Computed values

Ge3Si3N8 [R-3m] by DFT (PBE) → harmonic mean of the directional hole effective masses 0.654 mₑ, Voigt–Reuss–Hill shear modulus 200.9 GPa, VRH-averaged elastic modulus E 477.3 GPa, single-crystal elastic constant C11 563.5 GPa, single-crystal elastic constant C12 123.4 GPa, single-crystal elastic constant C13 79.68 GPa
tetragonal Sn2Pb3SeTe4 [No. 107] by r2SCAN meta-GGA (remark: doubtful: the gap is so narrow that the bands may be inverted) → harmonic mean of the directional hole effective masses 0.079 mₑ
K2ZnS2O6 [R-3m] by DFT (PBE) → harmonic mean of the directional hole effective masses 6.458 mₑ
triclinic Na4SeO5 [No. 2] by DFT (PBE) (remark: doubtful) → harmonic mean of the directional hole effective masses 8.961 mₑ
monoclinic Zr3HfCa4S12 [No. 6] by DFT (PBEsol) → harmonic mean of the directional hole effective masses 0.665 mₑ, mixing energy relative to CaZrS3 and CaHfS3 in the Pnma structure 0.092 meV atom⁻¹
rhombohedral NbTaLi2O6 [No. 148] by DFT (PBEsol) → harmonic mean of the directional hole effective masses 1.808 mₑ
monoclinic In6TeSSe4 [No. 8], sheet, 1 ML by r2SCAN+D4 → harmonic mean of the directional hole effective masses 0.316 mₑ
Na8SnGeO6 [P1] by DFT (PBEsol) → harmonic mean of the directional hole effective masses 1.956 mₑ, mixing energy relative to Na4SnO3 and Na4GeO3 in the P1 structure 1.557 meV atom⁻¹
HfSnSiGeO8 [I-4] by DFT (PBE) (remark: doubtful) → harmonic mean of the directional hole effective masses 1.401 mₑ
tetragonal Bi2Cl5F [No. 139] by r2SCAN meta-GGA → harmonic mean of the directional hole effective masses 0.137 mₑ
LaOBiSe2, sheet by DFT (PBE) → harmonic mean of the directional hole effective masses 0.143 mₑ
tetragonal Ag4BrClI2 [No. 107] by DFT-LDA → harmonic mean of the directional hole effective masses 0.442 mₑ
orthorhombic ZrGeTe4 [No. 36], sheet, 1 ML by PBE+D3(BJ) → harmonic mean of the directional hole effective masses 0.175 mₑ
orthorhombic Zn5S4Se [No. 44] by DFT (PBEsol) → harmonic mean of the directional hole effective masses 0.361 mₑ
monoclinic Sn2Ge3Se2S3 [No. 8] by revTPSS (remark: doubtful: the gap is so narrow that the bands may be inverted) → harmonic mean of the directional hole effective masses 0.142 mₑ
Ca2Br3Cl [Pm] by DFT (PBEsol) (remark: doubtful) → harmonic mean of the directional hole effective masses 1.372 mₑ
AuBr [P42/ncm], sheet, 4 layers by r2SCAN+D3(BJ) (remark: doubtful) → harmonic mean of the directional hole effective masses 0.491 mₑ
rhombohedral Zn4MgS5 [No. 160] by DFT-LDA → harmonic mean of the directional hole effective masses 0.452 mₑ
monoclinic MoWSe3Te [No. 12], sheet, 2L by rev-vdW-DF2 → harmonic mean of the directional hole effective masses 1.202 mₑ
monoclinic Bi3Tl2KS6 [No. 12] by r2SCAN meta-GGA → harmonic mean of the directional hole effective masses 0.528 mₑ, largest normal-mode wavenumber at the simulation cell's Brillouin-zone center 247.0 cm^-1, mixing energy relative to TlBiS2 and KBiS2 in the R-3m structure -1.166 meV atom⁻¹
monoclinic BiSbTe3 [No. 12], sheet, 2L by PBE+D3 → harmonic mean of the directional hole effective masses 0.262 mₑ
Zr2Se3S [P21] by GFN1-xTB (tight binding) → harmonic mean of the directional hole effective masses 0.585 mₑ, Voigt–Reuss–Hill shear modulus 27.00 GPa, VRH-averaged elastic modulus E 68.81 GPa, largest normal-mode wavenumber at the simulation cell's Brillouin-zone center 246.8 cm^-1, mixing energy relative to ZrS2 and ZrSe2 in the P21/c structure -14.07 meV atom⁻¹
RbBSe3 [P21/c] by DFT-LDA → harmonic mean of the directional hole effective masses 0.923 mₑ
PbCsBrCl2 perovskite [No. 123] by r2SCAN meta-GGA → harmonic mean of the directional hole effective masses 0.201 mₑ
orthorhombic Sc2O3 [No. 60] by r2SCAN meta-GGA (remark: doubtful) → harmonic mean of the directional hole effective masses 1.386 mₑ
orthorhombic Cd2Y2RbCsN4 [No. 16] by optB88-vdW → harmonic mean of the directional hole effective masses 1.165 mₑ
AlGa3PAs2Sb [Cm] by rev-vdW-DF2 → harmonic mean of the directional hole effective masses 0.105 mₑ
InGaSSe [P63mc] by DFT-LDA → harmonic mean of the directional hole effective masses 0.224 mₑ, Voigt–Reuss–Hill shear modulus 18.66 GPa, VRH-averaged elastic modulus E 47.22 GPa, single-crystal elastic constant C11 92.21 GPa, single-crystal elastic constant C12 27.56 GPa
monoclinic Mo2S3Se [No. 11], sheet, 1 ML by DFT-LDA → harmonic mean of the directional hole effective masses 0.615 mₑ
monoclinic AlSc2YN4 [No. 10] by LAK → harmonic mean of the directional hole effective masses 0.382 mₑ
monoclinic BiSbSe2Te [No. 8] by PBE+D3(BJ) → harmonic mean of the directional hole effective masses 0.136 mₑ
rhombohedral Ga2CS [No. 160] by r2SCAN meta-GGA → harmonic mean of the directional hole effective masses 0.295 mₑ